crystal  space group  theory  result
La8Ga2Si  C2/m  DFT (r2SCAN)  unscreened Drude plasma frequency ħω_p 2.15 eV; minimum unscreened plasma energy over polarizations 2.02 eV; lowest plasmon energy 11.75 eV; −ε′/ε″ (633 nm) 0.26; fraction of incident sunlight absorbed by an opaque specimen 36 %; luminous transmittance T_lum for a 10 nm thin film 19 %
Mg-Rh-Au compound Mg5Rh4Au  No. 123  DFT (r2SCAN)  unscreened Drude plasma frequency ħω_p 5.64 eV; minimum unscreened plasma energy over polarizations 5.36 eV; lowest plasmon energy 15.08 eV; −ε′/ε″ (633 nm) 0.60; fraction of incident sunlight absorbed by an opaque specimen 31 %; luminous transmittance T_lum for a 10 nm thin film 29 %
Tm2Ni3B6 (thulium nickel boride)  No. 65  DFT (r2SCAN)  unscreened Drude plasma frequency ħω_p 3.36 eV; minimum unscreened plasma energy over polarizations 2.77 eV; lowest plasmon energy 19.12 eV; −ε′/ε″ (633 nm) 0.26; fraction of incident sunlight absorbed by an opaque specimen 43 %; luminous transmittance T_lum for a 10 nm thin film 28 %
Ir2ZnB (iridium zinc boride)  No. 63  DFT (r2SCAN)  unscreened Drude plasma frequency ħω_p 5.65 eV; minimum unscreened plasma energy over polarizations 4.73 eV; lowest plasmon energy 23.64 eV; fraction of incident sunlight absorbed by an opaque specimen 45 %; luminous transmittance T_lum for a 10 nm thin film 29 %; spectral width of the indefinite-permittivity range 0.00 eV
Ca-Pd-In compound Ca6Pd5In  No. 71  DFT (r2SCAN)  unscreened Drude plasma frequency ħω_p 4.18 eV; minimum unscreened plasma energy over polarizations 4.02 eV; lowest plasmon energy 10.08 eV; −ε′/ε″ (633 nm) 1.4; fraction of incident sunlight absorbed by an opaque specimen 30 %; luminous transmittance T_lum for a 10 nm thin film 48 %
Ti-Mn-Au compound Ti2MnAu  No. 123  DFT (r2SCAN)  unscreened Drude plasma frequency ħω_p 4.07 eV; minimum unscreened plasma energy over polarizations 2.32 eV; lowest plasmon energy 12.80 eV; −ε′/ε″ (633 nm) 0.18; fraction of incident sunlight absorbed by an opaque specimen 41 %; luminous transmittance T_lum for a 10 nm thin film 30 %
Pd-Pt compound Pd7Pt5  No. 12  DFT (r2SCAN)  unscreened Drude plasma frequency ħω_p 6.25 eV; minimum unscreened plasma energy over polarizations 4.99 eV; −ε′/ε″ (633 nm) 1.3; fraction of incident sunlight absorbed by an opaque specimen 19 %; luminous transmittance T_lum for a 10 nm thin film 22 %; spectral width of the indefinite-permittivity range 0.00 eV
Sr3Ga3Si (strontium gallium silicide)  No. 12  DFT (r2SCAN)  unscreened Drude plasma frequency ħω_p 2.59 eV; minimum unscreened plasma energy over polarizations 1.21 eV; lowest plasmon energy 11.67 eV; fraction of incident sunlight absorbed by an opaque specimen 49 %; luminous transmittance T_lum for a 10 nm thin film 28 %; spectral width of the indefinite-permittivity range 0.00 eV
SrIrCuAl5  Imm2  DFT (r2SCAN)  unscreened Drude plasma frequency ħω_p 4.50 eV; minimum unscreened plasma energy over polarizations 3.95 eV; lowest plasmon energy 14.91 eV; −ε′/ε″ (633 nm) 0.27; fraction of incident sunlight absorbed by an opaque specimen 38 %; luminous transmittance T_lum for a 10 nm thin film 24 %
Cr-Ru-Pt compound CrRuPt2  No. 123  DFT (r2SCAN)  unscreened Drude plasma frequency ħω_p 5.83 eV; minimum unscreened plasma energy over polarizations 5.67 eV; lowest plasmon energy 22.57 eV; −ε′/ε″ (633 nm) 0.07; fraction of incident sunlight absorbed by an opaque specimen 31 %; luminous transmittance T_lum for a 10 nm thin film 12 %
Y-Cu-Ag compound Y6Cu2Ag  No. 71  DFT (r2SCAN)  unscreened Drude plasma frequency ħω_p 1.83 eV; minimum unscreened plasma energy over polarizations 1.43 eV; lowest plasmon energy 12.00 eV; −ε′/ε″ (633 nm) 0.41; fraction of incident sunlight absorbed by an opaque specimen 41 %; luminous transmittance T_lum for a 10 nm thin film 31 %
W-Rh-Ir compound W2RhIr5  No. 38  DFT (r2SCAN)  unscreened Drude plasma frequency ħω_p 4.67 eV; minimum unscreened plasma energy over polarizations 4.48 eV; fraction of incident sunlight absorbed by an opaque specimen 40 %; luminous transmittance T_lum for a 10 nm thin film 10 %; spectral width of the indefinite-permittivity range 0.00 eV; interband ε_2 averaged over 800–2500 nm 38
La-Ag-Ga compound LaAg3Ga2  No. 12  DFT (r2SCAN)  unscreened Drude plasma frequency ħω_p 3.98 eV; minimum unscreened plasma energy over polarizations 3.40 eV; lowest plasmon energy 10.96 eV; −ε′/ε″ (633 nm) 0.48; fraction of incident sunlight absorbed by an opaque specimen 35 %; luminous transmittance T_lum for a 10 nm thin film 32 %
Ca10Sb4O3  I4/mmm  DFT (r2SCAN)  unscreened Drude plasma frequency ħω_p 2.14 eV; minimum unscreened plasma energy over polarizations 0.70 eV; lowest plasmon energy 8.75 eV; fraction of incident sunlight absorbed by an opaque specimen 71 %; luminous transmittance T_lum for a 10 nm thin film 82 %; spectral width of the indefinite-permittivity range 0.04 eV
YPt2Ge2 (yttrium platinum germanide)  No. 129  DFT (r2SCAN)  unscreened Drude plasma frequency ħω_p 4.87 eV; minimum unscreened plasma energy over polarizations 3.53 eV; −ε′/ε″ (633 nm) 0.32; fraction of incident sunlight absorbed by an opaque specimen 42 %; luminous transmittance T_lum for a 10 nm thin film 40 %; interband ε_2 averaged over 800–2500 nm 28
Ca-Al compound CaAl  No. 139  DFT (r2SCAN)  unscreened Drude plasma frequency ħω_p 3.54 eV; minimum unscreened plasma energy over polarizations 3.09 eV; lowest plasmon energy 11.94 eV; −ε′/ε″ (633 nm) 0.38; fraction of incident sunlight absorbed by an opaque specimen 40 %; luminous transmittance T_lum for a 10 nm thin film 28 %
W-Rh compound WRh5  No. 65  DFT (r2SCAN)  unscreened Drude plasma frequency ħω_p 5.42 eV; minimum unscreened plasma energy over polarizations 4.63 eV; lowest plasmon energy 9.67 eV; −ε′/ε″ (633 nm) 0.33; fraction of incident sunlight absorbed by an opaque specimen 27 %; luminous transmittance T_lum for a 10 nm thin film 8 %
YAgBi2  P4/nmm  r2SCAN+rVV10  unscreened Drude plasma frequency ħω_p 4.70 eV; minimum unscreened plasma energy over polarizations 2.85 eV; lowest plasmon energy 13.23 eV; fraction of incident sunlight absorbed by an opaque specimen 41 %; luminous transmittance T_lum for a 10 nm thin film 22 %; spectral width of the indefinite-permittivity range 0.00 eV
Ti-Co-Cu-Al compound Ti2Co2CuAl5  No. 127  DFT (r2SCAN)  unscreened Drude plasma frequency ħω_p 2.34 eV; minimum unscreened plasma energy over polarizations 2.27 eV; lowest plasmon energy 16.91 eV; −ε′/ε″ (633 nm) 0.15; fraction of incident sunlight absorbed by an opaque specimen 41 %; luminous transmittance T_lum for a 10 nm thin film 23 %
ScPd2Si2 (scandium palladium silicide)  No. 36  DFT (r2SCAN)  unscreened Drude plasma frequency ħω_p 3.51 eV; minimum unscreened plasma energy over polarizations 3.11 eV; lowest plasmon energy 17.54 eV; −ε′/ε″ (633 nm) 0.05; fraction of incident sunlight absorbed by an opaque specimen 46 %; luminous transmittance T_lum for a 10 nm thin film 30 %
Zr-Ga-Bi compound Zr2GaBi3  No. 115  DFT (r2SCAN)  unscreened Drude plasma frequency ħω_p 3.80 eV; minimum unscreened plasma energy over polarizations 2.08 eV; lowest plasmon energy 16.01 eV; fraction of incident sunlight absorbed by an opaque specimen 47 %; luminous transmittance T_lum for a 10 nm thin film 18 %; spectral width of the indefinite-permittivity range 0.00 eV
LaSc2Ge4 (lanthanum scandium germanide)  No. 71  DFT (r2SCAN)  unscreened Drude plasma frequency ħω_p 2.32 eV; minimum unscreened plasma energy over polarizations 1.98 eV; lowest plasmon energy 14.74 eV; fraction of incident sunlight absorbed by an opaque specimen 50 %; luminous transmittance T_lum for a 10 nm thin film 31 %; spectral width of the indefinite-permittivity range 0.00 eV
Hf3Ti3GaSb2 (hafnium titanium gallium antimonide)  No. 189  DFT (r2SCAN)  unscreened Drude plasma frequency ħω_p 1.70 eV; minimum unscreened plasma energy over polarizations 1.24 eV; lowest plasmon energy 17.73 eV; fraction of incident sunlight absorbed by an opaque specimen 46 %; luminous transmittance T_lum for a 10 nm thin film 31 %; spectral width of the indefinite-permittivity range 0.00 eV
Nb2MnSi3  P63/mmc  DFT (r2SCAN)  unscreened Drude plasma frequency ħω_p 2.68 eV; minimum unscreened plasma energy over polarizations 2.59 eV; lowest plasmon energy 21.15 eV; fraction of incident sunlight absorbed by an opaque specimen 44 %; luminous transmittance T_lum for a 10 nm thin film 17 %; spectral width of the indefinite-permittivity range 0.00 eV
Sr-Pd-Zn-Ga compound SrPd2ZnGa  No. 119  DFT (r2SCAN)  unscreened Drude plasma frequency ħω_p 5.53 eV; minimum unscreened plasma energy over polarizations 4.12 eV; lowest plasmon energy 11.76 eV; −ε′/ε″ (633 nm) 1.2; fraction of incident sunlight absorbed by an opaque specimen 30 %; luminous transmittance T_lum for a 10 nm thin film 40 %
HfNi2Pt  P4/mmm  DFT (r2SCAN)  unscreened Drude plasma frequency ħω_p 2.59 eV; minimum unscreened plasma energy over polarizations 2.25 eV; lowest plasmon energy 9.02 eV; interband transition threshold 0.66 eV; fraction of incident sunlight absorbed by an opaque specimen 42 %; luminous transmittance T_lum for a 10 nm thin film 11 %
BaAu6Bi2  Immm  r2SCAN+rVV10  unscreened Drude plasma frequency ħω_p 4.15 eV; minimum unscreened plasma energy over polarizations 3.39 eV; lowest plasmon energy 10.51 eV; −ε′/ε″ (633 nm) 0.10; fraction of incident sunlight absorbed by an opaque specimen 41 %; luminous transmittance T_lum for a 10 nm thin film 21 %
La3BiN (lanthanum bismuth nitride)  No. 194  r2SCAN+rVV10  unscreened Drude plasma frequency ħω_p 2.95 eV; minimum unscreened plasma energy over polarizations 2.89 eV; lowest plasmon energy 12.38 eV; fraction of incident sunlight absorbed by an opaque specimen 53 %; luminous transmittance T_lum for a 10 nm thin film 48 %; spectral width of the indefinite-permittivity range 0.00 eV
Sr-Pd-Zn-Sn compound Sr2Pd4Zn3Sn  No. 115  DFT (r2SCAN)  unscreened Drude plasma frequency ħω_p 4.59 eV; minimum unscreened plasma energy over polarizations 3.64 eV; lowest plasmon energy 10.79 eV; −ε′/ε″ (633 nm) 0.84; fraction of incident sunlight absorbed by an opaque specimen 31 %; luminous transmittance T_lum for a 10 nm thin film 37 %
Ba-Ag-Zn compound Ba4Ag3Zn  No. 25  DFT (r2SCAN)  unscreened Drude plasma frequency ħω_p 3.05 eV; minimum unscreened plasma energy over polarizations 2.16 eV; lowest plasmon energy 7.53 eV; −ε′/ε″ (633 nm) 0.88; fraction of incident sunlight absorbed by an opaque specimen 39 %; luminous transmittance T_lum for a 10 nm thin film 50 %
La-Mg-Al compound La2MgAl2  No. 65  DFT (r2SCAN)  unscreened Drude plasma frequency ħω_p 3.01 eV; minimum unscreened plasma energy over polarizations 2.67 eV; lowest plasmon energy 12.24 eV; −ε′/ε″ (633 nm) 0.11; fraction of incident sunlight absorbed by an opaque specimen 43 %; luminous transmittance T_lum for a 10 nm thin film 23 %
HfTi2C3 (hafnium titanium carbide)  No. 71  DFT (r2SCAN)  unscreened Drude plasma frequency ħω_p 3.68 eV; lowest plasmon energy 16.58 eV; fraction of incident sunlight absorbed by an opaque specimen 50 %; luminous transmittance T_lum for a 10 nm thin film 28 %; spectral width of the indefinite-permittivity range 0.00 eV; interband ε_2 averaged over 800–2500 nm 26